DFT results

Calculations on the neutral point defect Sn_Te (next to 1 Ca, 3 Pb and 2 Sn) in monoclinic CaPb2SnTe4 [P2/m] (32-atom supercell) with DD-PBE0 (remark: doubtful: the moment doesn't fit the electron count, so bands are partly filled on this k-mesh) yield a calculated widest gap near the Fermi level of 0.510 eV, a calculated gap between filled and empty levels of 0.000 eV, a net spin moment of the cell of 1 μB and a largest spin moment on one atom of 0.166 μB. Calculations on the (010) surface of LiSbS [P21/m] (15.2 Å film) with HISS+SOC (remark: doubtful: it includes the strain energy of another functional's geometry) yield a surface energy of 0.50 J/m². With HISS, we obtain for MoNi2Si2 [P4/mbm] a density of states within about 0.2 eV of the Fermi level of 0.092 states/eV per atom. With DFT (PBEsol), we obtain for the (10-10) face of hexagonal ZrCu2Ga [P6_3/mmc] (slab thickness = 3.6 Å) a density of states within about 0.2 eV of the Fermi level of 0.930 states/eV per atom. Calculations on the (10-10) face of rhombohedral Sc2S3 [R-3c] (slab thickness = 3.7 Å) with DFT (r2SCAN) yield an ionization potential of 6.67 eV. Calculations on tetragonal Ti3Nb2 [I4/mmm] with hybrid DFT (HSE06) yield a calculated band gap of 0.00 eV. Calculations on the (100) surface of CsNaHgTe2 [I-4m2] (11.9 Å film) with hybrid DFT (HSE06) yield a calculated band gap of 1.28 eV. With PET-OMAD-S (machine-learned potential), we obtain for tetragonal CaSc2In3 [P4/mmm] (remark: without LO-TO splitting) a top optical phonon of 188 cm⁻¹.